Simulation summary

DFT-r2SCAN predicts that C15 TaCr2 (-1% [111] uniaxial strain) has a density of states N(E) averaged over approximately E_F ± 0.2 eV of 0.854 states/eV per atom, an energy difference ΔE with respect to the unstrained lattice of 1.097 meV atom⁻¹ and a uniaxial stress (tension positive) of -2.560 GPa.

DFT (LDA) predicts that CaCo2As2 in P-3m1 has a density of states N(E) averaged over approximately E_F ± 0.2 eV of 0.785 states/eV per atom.

HISS+SOC gives CaRh3Ga2 in P6/mmm, no. 191 (remark: doubtful) a density of states N(E) averaged over approximately E_F ± 0.2 eV of 0.311 states/eV per atom.

DFT-r2SCAN predicts that Cd2Ni3Si in R-3m, no. 166 (constrained to the Mg2Ni3Si lattice) has a density of states N(E) averaged over approximately E_F ± 0.2 eV of 0.379 states/eV per atom.

rev-vdW-DF2 predicts that ZrS in P4/nmm, no. 129 ((110)-plane biaxial strain: +1.6%, cell clamped out of plane) has a density of states N(E) averaged over approximately E_F ± 0.2 eV of 0.711 states/eV per atom, an energy difference ΔE with respect to the unstrained lattice of 9.268 meV atom⁻¹ and an average in-plane stress (σ_xx + σ_yy)/2 (tensile > 0) of 4.822 GPa.

HSEsol gives Ca2Mg3Zn in R-3m a density of states N(E) averaged over approximately E_F ± 0.2 eV of 0.602 states/eV per atom.

DFT-HSE06 gives LaNiAs in I41md a density of states N(E) averaged over approximately E_F ± 0.2 eV of 0.245 states/eV per atom, a Hill shear modulus of 48.71 GPa, a Hill-averaged Young's modulus of 126.3 GPa, a C11 of 180.3 GPa, a C12 of 58.15 GPa and a C13 of 66.02 GPa.

M06-SX gives Mg2AuAl3 in R-3m, no. 166 a density of states N(E) averaged over approximately E_F ± 0.2 eV of 0.254 states/eV per atom.

PBEsol+SOC predicts that CaNiZnAl2 in I4mm, no. 107 (constrained to the SrNiZnAl2 lattice) has a density of states N(E) averaged over approximately E_F ± 0.2 eV of 0.586 states/eV per atom.

v2-sregTM gives Hf2ZrVN4 in P4mm, no. 99 (remark: not the ground state) a density of states N(E) averaged over approximately E_F ± 0.2 eV of 0.400 states/eV per atom and an electron spin polarization in an energy window around E_F of 29.44 %.

rSCAN gives Cu2SnS3 in Imm2 (+1% biaxial strain in the (001) plane) a density of states N(E) averaged over approximately E_F ± 0.2 eV of 0.046 states/eV per atom.

As measured, AlAs (F-43m) has a shear modulus of 44 GPa, a Young's modulus of 116 GPa and a Poisson's ratio of 0.27. DFT-PBEsol gives NiAs-type AlAs in P63/mmc, no. 194 a density of states N(E) averaged over approximately E_F ± 0.2 eV of 0.208 states/eV per atom, an average band velocity magnitude at E_F of 6.649 10⁵ m/s, a Hill shear modulus of 36.49 GPa, a Hill-averaged Young's modulus of 96.49 GPa, an energy difference ΔE with respect to the zincblende phase of 172.4 meV atom⁻¹ and a Poisson's ratio from the Hill-averaged bulk and shear moduli of 0.322.